crystal, space group, system, theory, remark, result
monoclinic HfO2, P21/c, "Ca substituting for Hf next to W substituting for Hf, charge -1, spin 1/2, about C1 symmetry, nucleus: Hf with 7 O at 2.04 to 2.23 Å, 3.41 Å from the atom with the most spin", PBEsol on HSE06 geometries, -, integrated spin magnetization in the atom's Voronoi volume 0.009 electrons
orthorhombic Cu3Sn, Pmmn, "brittle cleavage parallel to the (100) crystallographic plane, D0a, setting with a > c > b", r2SCAN meta-GGA, this method missed its lab check; leaves out plastic flow and lattice trapping, Griffith fracture toughness K_Ic (min. over crack front orientations) 0.52 MPa m^0.5; Griffith fracture toughness K_Ic (max. over crack front orientations) 0.59 MPa m^0.5
CuAl2, I4/mcm, "free-standing 0.75 nm thick (101) film, 12 atomic layers, both faces Al-terminated and cut 0.34 Å above the next Cu layer, with 4.3 F atoms/nm² adsorbed in an ordered layer on the top face, 300 K, current along [010]", RPBE on rescaled r2SCAN geometries, not checked against measurements, conductance per unit width in the ballistic limit 6.15 G₀/nm; area-normalized ballistic conductance 0.624 ×10¹⁵ S/m²; conductance per unit cross section relative to bulk in the ballistic limit 0.662; ratio of electrical conductivity to that of the bulk for a common constant relaxation time 0.330; ballistic conductance normalised by that of the bare film for the same transport direction 0.940
"one Pt adatom on free-standing monolayer 1H-MoS2 with two S vacancies, one per face at the closest possible separation, under 6% biaxial tensile strain", -, -, rev-vdW-DF2 on r2SCAN+rVV10 geometries, the same calculation in r2SCAN+rVV10 missed its lab check, "ΔE_min (ref. adatom on pristine sheet) -3.25 eV; saddle-point energy for permeation through the sheet, relative to an adatom on the pristine sheet -3.20 eV"
cubic zinc-blende GaN with 4.17% of the cations substituted by Sr and 4.17% by Ti, -, "fully relaxed, single Ga44Sr2Ti2N48 SQS", r2SCAN meta-GGA, not checked against measurements, lattice constant a 4.546 Å
titanium at the coincidence-lattice interface between the (111) face of Ir and the (001) face of TiN, -, "solute coverage 1 atom per 1.02 nm², 16:11 coincidence cell, 4.3° rotation, TiN strained 3.6% and 0.3%", RPBE, "not checked against measurements; an idealized interface, with no sites tried inside the TiN", solute segregation energy to the lowest-energy site from a substitutional site in bulk Ir (negative if bound) -0.23 eV
"(0001) surface of fluorinated α-Al2O3, 10.2 F atoms/nm²", -, "ligand transfer F* + Al(C2H5)3 → C2H5* + AlF(C2H5)2, which hands C2H5 to a top Al atom (originally bonded to 2 O and 2 F), 1.37 nm^2 surface supercell", HSE06-D3(BJ)//r2SCAN+rVV10, not checked against measurements; the starting site has a lower form, "reactant adsorption energy before reaction (negative means binding) -1.49 eV; reaction energy ΔE = E(separated products) − E(separated reactants) -0.56 eV; final-state energy before desorption, relative to the separated reactants -1.73 eV; E_des(product) 1.17 eV"
H2O2* → OOH* + H* on Rh(111) at a MeCp precoverage of 1.9 nm⁻², -, cell cross-section 1.57 nm^2, optB88-vdW//rev-vdW-DF2, the same calculation in rev-vdW-DF2 missed its lab check on clean surfaces' barriers; an adsorbed state may be short-lived, activation barrier for the back reaction starting from separately adsorbed products 0.84 eV
reaction H2O* + O* → 2 OH* on Al/Rh-terminated RhAl(110) precovered with 8.9 O per nm², -, cell cross-section 1.01 nm^2, harmonic transition-state theory on optB88-vdW//rev-vdW-DF2, "the same calculation in rev-vdW-DF2 missed its lab check on clean surfaces' barriers; the surface itself rearranges; the layer rearranges into a higher form than its reference, and a lower one may exist; may include a further rebuilding of the surface", "log10 of the forward rate constant in s⁻¹ at 200 °C, per site at unit coverages 11.0; log10 of the forward rate constant in s⁻¹ at 300 °C, per site at unit coverages 11.3; log10 of the forward rate constant in s⁻¹ at 400 °C, per site at unit coverages 11.6; log10 of the reverse rate constant in s⁻¹ at 300 °C, per site at unit coverages 7.9"
Y atom inserted into amorphous LaAlO3, -, "defect charge +3, EF at mid-gap, mean over cells (lowest-energy site in each)", r2SCAN meta-GGA, not checked against measurements; a learned potential made the glass, heat of solution relative to bulk Y -4.18 eV; solution energy relative to an isolated Y atom -8.29 eV
amorphous-phase InGaZnO4, -, "reaction In-O + NH3 → In-NH2 + H-O of one molecule with one In-O bond, at one 2.09 Å bond picked for a low transition state, with the attacked In bonded to 5 O, and the leaving O to 1 Zn and 2 In at angles of 93° and 132° to the bond, with the molecule beside it, before it reacts", r2SCAN+rVV10, a learned potential made the glass; other bonds change too, internuclear distance r between the attacked indium and the leaving oxygen 5.12 Å; distance between the attacked In and the N of the molecule 2.21 Å; r(N_mol···H_transferred) 1.02 Å; O(leaving)–H(transferred) distance 2.94 Å
diamond (Fd-3m) with Tl on 1.56% of the C sites (2.8×10²¹ cm⁻³), -, "periodic array of neutral dopants, at the undoped r2SCAN lattice, no spin-orbit coupling", TASK on r2SCAN geometries, not checked against measurements; one dopant per cell can't show mixed charge states, ratio of free-carrier concentration in the host bands to dopant concentration 0.00
"perovskite SrTiO3:In,Nb (1 In_Ti + 1 Nb_Ti per 8 f.u.)", -, "minimum-energy configuration among those sampled, fully optimized, P1 symmetry, a ≤ b ≤ c in pseudocubic notation, monodomain, clamped-cell response at 0 K", DFT (PBEsol), "the same calculation in r2SCAN+rVV10 missed its lab check; a very soft mode makes the permittivity uncertain along one axis; functionals disagree over twofold along one direction; the cell is polar, so this may be a frozen ferroelectric's response; omits the quantum motion that keeps real SrTiO3 non-polar", smallest eigenvalue of the static dielectric tensor 60.1; intermediate principal static dielectric constant 131; largest principal static dielectric constant 163
cubic Ir, Fm-3m, "(111) cleavage through a layer of interstitial O, Γ_O = 3.91 nm⁻² (1 per 4 primitive 2D cells), cell charge q = 0, cleaved between atomic planes spaced by 2.22 Å", RPBE on rescaled r2SCAN geometries, not checked against measurements, "change in the work of rigid separation from the pure host value, per oxygen atom -2.90 eV; maximum traction under rigid separation (estimated at the r2SCAN peak-traction opening) 24.6 GPa; relative change in peak traction compared with the pure crystal, estimated at the r2SCAN peak opening -34.0 %"
AuAl2, Fm-3m, "free-standing 0.8 nm thick (100) film, 5 atomic layers, both faces Al-terminated, 300 K, current along [001]", PBEsol + non-self-consistent spin-orbit coupling on rescaled r2SCAN geometries, not checked against measurements, conductance per unit width in the ballistic limit 7.66 G₀/nm; area-normalized ballistic conductance 0.742 ×10¹⁵ S/m²; conductance per unit cross section relative to bulk in the ballistic limit 1.12; ratio of electrical conductivity to that of the bulk for a common constant relaxation time 0.721
amorphous indium zinc oxide with an atomic In:Zn ratio of 5:1, -, "Zn atom (bonded to 4 O; 3.71 Å from the defect) at an O vacancy with one H 3.4 Å away (charge -1; as H on metal; the missing O was bonded to 3 In and 1 Zn; the metals nearest to the vacant site are In at 1.7 Å, In at 2.0 Å, In at 2.4 Å, In at 2.5 Å and Zn at 3.7 Å)", LAK on r2SCAN geometries, "such values missed their lab check; a learned potential made the glass; the structure isn't a minimum in HSE06; it may ionize in a larger cell; metals trap two of the electrons, and in HSE06 such forms are almost never as stable as charge +1", ⁶⁷Zn quadrupole coupling C_Q (eQV_zz/h) 17.6 MHz
"Si(100)-(2×1), with one NH2 and one H on each dimer, and every NH2 on the same side of the row", -, "etch step (*Si)2(*SiH)Si(NH2) + HBr(g) → (*Si)2SiBr(NH2) + *SiH2 (HBr breaking the Si-Si dimer bond), 1.18 nm² cell", HSE06-D3(BJ)//r2SCAN+rVV10 with a ωB97M-V cluster correction, not checked against measurements; a proton is already shared or passed in the adsorbed state, E_ads of the reactant (negative if bound) -1.02 eV
"amorphous multicomponent oxide with In, Ga and Zn cations in a mole ratio of 4:1:1", -, "mean spectrum of 8 random O atoms, sample 7, generated by quenching, no defect introduced, smeared by 1 eV, energy axis anchored to the peak position measured for ZnO", r2SCAN with half a core hole, not checked against measurements; a learned potential made the glass, O K-edge absorption cross section at the 1st of 2 peaks 0.92 Mb; O K-edge absorption cross section at the 2nd of 2 peaks 0.90 Mb
protolysis reaction IrCl(CO)3(g) + HN(CH3)2(g) → Ir(N(CH3)2)(CO)3(g) + HCl(g), -, -, collision-limit rate theory on CCSD(T)//ωB97X-D3(BJ), "the same calculation in ωB97M-V missed its lab check on rates; no saddle was found, and the real rate may be far lower", "log10 k∞ at 100 °C (upper limit, k∞ in cm³ molecule⁻¹ s⁻¹) -22.6; log10 k∞ at 200 °C (upper limit, k∞ in cm³ molecule⁻¹ s⁻¹) -20.1; log10 k∞ at 300 °C (upper limit, k∞ in cm³ molecule⁻¹ s⁻¹) -18.5; log10 k∞ at 400 °C (upper limit, k∞ in cm³ molecule⁻¹ s⁻¹) -17.3"
"vacancy-compensated Tb-doped Pca2₁ Hf0.5Zr0.5O2, Tb on 18.8% of cation sites and vacancies on 4.69% of O sites", -, "zero stress, one Hf13Zr13Tb6O61 SQS supercell, best unconstrained minimum-energy path found for switching 32 f.u.", HSE06 on r2SCAN+rVV10 geometries, the polar phase is strongly distorted; a more distorted form of the stress-free polar phase is lower; 4f levels left out, theoretical energy gap (at the transition state) 4.6 eV
first intermediate for cleavage by aqueous F⁻ of the Si–Ge bond joining Si(GeH3)(OH)2 to GeH3 in a SiGe cluster model, -, "1 further explicit water, etchant at 1 mol/L, associative path; at this point: adduct", ωB97M-V/SMD//B3LYP-D4, -, Si(central)–Ge(leaving) Wiberg index 0.83; q_IAO(central Si) 1.35 e; q_IAO(leaving Ge) 0.08 e; Si–F Wiberg index for the newly created bond 0.43
reaction Pt(CH3)3(Cp)* → Pt(cyclo[CCHCHCHCH])(CH3)3* + H* on Si-terminated PtSi(011) (axes b < a < c) precovered with 2.5 H per nm², -, cell cross-section 1.58 nm^2, harmonic transition-state theory on optB88-vdW//rev-vdW-DF2, "the same calculation in rev-vdW-DF2 missed its lab check on clean surfaces' barriers; any barrier to entering the layer is left out; may be too fast, as any rise to the separated fragments isn't counted", decadic logarithm of the reactive sticking coefficient at 300 °C in the absence of blocking by the layer -2.8
clean (110) surface of In0.5Ga0.5As, -, "O atom (bonded to Ru, and to 2 In of the surface) of intact adsorbed RuO4, adsorbate coverage of 0.69 per nm²", r2SCAN+rVV10, the alloy is an ordered stand-in; a bond of the surface opens, O–Ru bond length 1.92 Å; minimum adsorbate–substrate bond length d(O–In) 2.14 Å; longest adsorbate–surface O–In bond 2.18 Å; height h above the top non-H atom of the adsorbate-free slab -0.8 Å
"Sn6/MoS2 monolayer, freestanding, with 1 in 16 top S atoms vacant", -, unreacted with the surface, HSE06+D3(BJ)//r2SCAN+rVV10, the same calculation in r2SCAN+rVV10 missed its lab check; the flat form isn't level, heaped or upright minus flat-lying energy difference -0.66 eV